DFT results

Formula  Symmetry  Functional  DOS(EF) [per eV per atom]
ScTiRu2  P4/mmm  DFT-r2SCAN  0.44
Au4Sb (gold antimonide)  Imma  DFT-r2SCAN  0.30
Zr3Se  I-4  DFT-r2SCAN  0.72
Ni-Pd-Cu-Sn compound NiPdCuSn  I-4m2  DFT-r2SCAN  0.42
HfTiN  C2/m  DFT-r2SCAN  0.77
Ca-Ag-In compound CaAg8In4  I4/mmm  DFT-r2SCAN  0.30
CaNi3B2 (calcium nickel boride)  P6/mmm  DFT-r2SCAN  0.42
La2FeGe3 (lanthanum iron germanide)  Fmmm  DFT-r2SCAN  0.24
Ca2BiO4 (calcium bismuth oxide)  Pbam  DFT-r2SCAN  0.31
Sr2CuFeO6 (strontium copper iron oxide)  P4/mmm  r²SCAN+U  0.39
Ni-Rh-Cu compound Ni2RhCu  Cm  DFT-r2SCAN  0.75
Ta3Nb2B6  Cmmm  DFT-r2SCAN  0.24
Zr-V-W compound ZrV14W  Cmmm  DFT-r2SCAN  1.15
Fe-Ru compound FeRu3  Pmmn  DFT-r2SCAN  0.80
In4AsS3  I4/mmm  DFT-r2SCAN  0.34
NbPt5Zn4  P4/mmm  DFT-r2SCAN  0.30